{"compound": "CrAsO₄ (chromic arsenate)", "space_group": "I4₁md, tetragonal", "method": "PBE+U", "ρ_calc [g cm⁻³]": 5.29}